Simulation summary

N12 gives AgTi7 (Fm-3m) a mean density of states in a window of roughly ±0.2 eV centred on E$_{F}$ of 1.907 states/eV per atom.

PET-OMAD-S (machine-learned potential) predicts that KNiO6I (P312) has a C44 of 14.54 GPa, a ν$_{H}$ of 0.280, a polycrystalline P-wave velocity of 4.812 km/s, an aggregate shear-wave velocity V$_{S}$ of 2.660 km/s and a θ$_{D}$^el of 360.5 K.